First-principles data

crystal	space group	theory	remark	magnetic moment per atom [μB/atom]
ZnGeBr6	C2/c, #15	DFT (r2SCAN)	-	0.00
Li4Ho5Ni4Ge6	P4/mbm, #127	DFT (r2SCAN)	4f moments left out	0.00
In8Ga7Al16IrO48	P2, #3	hybrid DFT (HSE06)	-	0.00
K2PtSiTe4	I4/mcm, #140	r²SCAN+rVV10	-	0.00
CuSb	P63/mmc	DFT (r2SCAN)	-	0.00
BeAl2SiAs4	Pc, #7	DFT (r2SCAN)	-	0.00
As2S15	C2/c, #15	r²SCAN+rVV10	-	0.00
LiFe3Ir4	P4/mmm, #123	DFT (r2SCAN)	-	0.00
Cu3Ga2IrO6	C2/m, #12	r²SCAN+U	-	0.00
Na3PO3S	R3c, #161	DFT (r2SCAN)	-	0.00
Mg2MnN2	P-3m1, #164	r²SCAN+rVV10	the magnetic order is undecided	0.00
V2Ag6C	R-3m	DFT (r2SCAN)	-	0.00